{"compound": "Ag5Cd3", "space_group": "C2/m", "method": "r2SCAN+rVV10", "ΔEf [eV atom⁻¹]": -0.07}
{"compound": "Cd3TeSe2(100) slab", "space_group": "Imm2", "method": "r2SCAN", "specific surface energy [J m-2]": 0.32}
{"compound": "Magnéli phase V5O9", "space_group": "P-1", "system": "(10-2) surface", "method": "r2SCAN+rVV10", "work function [eV]": 4.97}
{"compound": "Zr16NiAs15", "space_group": "Im-3m", "method": "r2SCAN", "net magnetic moment μ [μB per atom]": 0.00}
{"compound": "CuScSe2", "space_group": "C2/m", "method": "the study of doping limits (r2SCAN+rVV10, against HSE06's band edges)", "n-type doping limit below the CBM [eV]": 0.956, "lowest Fermi level attainable by p-type doping, referenced to the VBM [eV]": -0.15}
{"compound": "eta-Mn3N2", "space_group": "I4/mmm", "method": "r2SCAN", "ΔEf [eV atom⁻¹]": -0.58, "observed": "formation enthalpy -191.6 kJ/mol (η, 298 K)"}
{"compound": "YVO3", "space_group": "Pnma", "method": "a learned potential, on slabs that it relaxed and DFT didn't", "average surface energy of the equilibrium crystal shape from slabs relaxed with a machine-learned potential rather than DFT [J m-2]": 1.77, "area fraction of the dominant facet family in the Wulff shape (MLIP-relaxed slabs, no DFT relaxation) [%]": 56, "Wulff shape flatness (MLIP-relaxed slabs, no DFT relaxation)": 1.01, "elongation of the equilibrium crystal shape from slabs relaxed with a machine-learned potential rather than DFT": 1.035, "sphericity of the equilibrium crystal shape from slabs relaxed with a machine-learning potential rather than DFT": 0.94}
{"compound": "LuBeGe", "space_group": "P-6m2", "system": "(11-22) surface", "method": "r2SCAN+rVV10", "work function [eV]": 3.98}